First-principles data

cubic Y3ZnN (Pm-3m, no. 221)
functional: HSEsol
density of states within about 0.2 eV of the Fermi level: 0.595 states/eV per atom
shear modulus (Hill average): 69.68 GPa
Young's modulus (Hill average): 166.2 GPa
elastic constant C11: 188.6 GPa
elastic constant C12: 40.75 GPa
elastic constant C44: 67.01 GPa

tetragonal Zr2N (P42/mnm, no. 136)
functional: r²SCAN+SOC
density of states within about 0.2 eV of the Fermi level: 0.447 states/eV per atom

cubic In4SbN3 (Pm-3m, no. 221)
functional: SCAN+rVV10
density of states within about 0.2 eV of the Fermi level: 0.413 states/eV per atom

3R-niobium(IV) selenide (R3m, no. 160), (0001) in-plane biaxial strain of -1%
functional: BEEF-vdW
density of states within about 0.2 eV of the Fermi level: 0.938 states/eV per atom
mean Fermi velocity: 2.237 10⁵ m/s
energy relative to the unstrained cell: 2.765 meV/atom
mean in-plane stress, positive in tension: -1.765 GPa